cubic TiRh2Ga [Fm-3m] was studied in LDA (VWN), where its calculated energy band gap equals 0.00 eV.

rhombohedral Ca2OsBiO6 [R-3] ((0001)-plane biaxial strain: -1%) was studied in HSE12 (remark: doubtful: the result may have an error that comes from the set-up or the analysis), where its strong-absorption edge at α = 10 × 10⁴ cm⁻¹ equals 3.280 eV, its R(589 nm) equals 17.22 %, its refractive index at 589 nm equals 2.419, its extinction coefficient κ (λ = 589 nm) equals 0.000, its refractive index at 193 nm equals 2.025 and its extinction coefficient κ (λ = 193 nm) equals 0.883.

Y2Ni4InSi3 [P-4m2] was studied in r²SCAN, where its near-Fermi-level density of states (DOS, window half-width ≈ 0.2 eV) equals 0.546 states/eV per atom.

SrCu [P63/mmc] was studied in GGA-PBEsol, where its lattice parameter along the a axis equals 4.251 Å, its unit-cell parameter c equals 15.22 Å, its mass per unit volume equals 4.217 g cm⁻³ and its ⟨dNN⟩ equals 2.799 Å.

Within HSE, tetragonal MgC2 (magnesium acetylide) [P42/mnm] ((001)-plane biaxial strain: +0.8%) is found to have a calculated direct gap Eg,dir of 4.046 eV, a median optical excitation energy of 8.329 eV, a strain-induced change in total energy of 1.091 meV per atom and a mean in-plane stress σ∥ (positive = tensile) of 1.762 GPa.

orthorhombic Ni2Co3Ru5 [Amm2] (Amm2-ordered, unlike-pair fraction 60%) was studied in OFR2, where its magnetic moment equals 0.36 μB/atom.

hexagonal Nb4CdC2As [P-6m2] was studied in GGA-PBEsol, where its calculated energy band gap equals 0.00 eV.

Within GGA-PBEsol, rhombohedral ordered In0.2Al0.8As0.8Sb0.2 [R3m] is found to have a reciprocal of the direction-averaged inverse hole effective mass of 0.218 m_0.